Simulation summary

Pd9Au2Zn (P4/mmm), Pt replacing Pd (site 2 of 4), 1-in-36 replacement | DFT (r2SCAN) | substitution energy 0.11 eV
Cs2CdSnCl6 (Fm-3m), I replacing Cl, 1-in-18 replacement | DFT (LDA) (remark: doubtful: it includes the strain energy of another functional's geometry) | substitution energy 0.87 eV
Mg5RhCu4 (P4/mmm), Al replacing Mg (site 2 of 3), 1-in-20 replacement | r²SCAN+rVV10 (remark: doubtful) | substitution energy -0.50 eV
Rh2Al5 (P63/mmc), Cd replacing Al (next to 6 Al and 6 Rh), 1-in-20 replacement | DFT-PBEsol | substitution energy 1.72 eV
barium titanate (BaTiO3) (C2221), Bi replacing Ba (site 1 of 2), 1-in-6 replacement | DFT (r2SCAN) | substitution energy 5.83 eV
ScTiNi (P-62m), Hf substituting for Ti, 1 in 9 | hybrid DFT (HSE06) (remark: doubtful: it includes the strain energy of another functional's geometry) | substitution energy 0.06 eV
In6Al2N5P3 (P1), Co substituting for Al (next to 1 N), 1 in 4 | hybrid DFT (HSE06) (remark: doubtful: it includes the strain energy of another functional's geometry) | substitution energy 2.53 eV
Rh2O3(II)-type alumina, Pd replacing Al, 1-in-16 replacement | DFT (r2SCAN) | substitution energy 7.99 eV
Zr6FeSb2 (P31m), Ta replacing Zr (14-fold site), 1-in-18 replacement | r²SCAN+SOC (remark: doubtful: it includes the strain energy of another functional's geometry) | substitution energy 0.41 eV
Pd2In3 (P-3m1), Fe replacing Pd, 1-in-12 replacement | hybrid DFT (HSE06) | substitution energy 1.98 eV
In2Ga5Sb7 (P1), Te replacing Sb (site 5 of 7), 1-in-14 replacement | optB86b-vdW (remark: doubtful: it includes the strain energy of another functional's geometry) | substitution energy 0.05 eV
Ag3Cu4 (R3), Au replacing Cu (site 1 of 2), 1-in-16 replacement | DFT-PBEsol | substitution energy -0.28 eV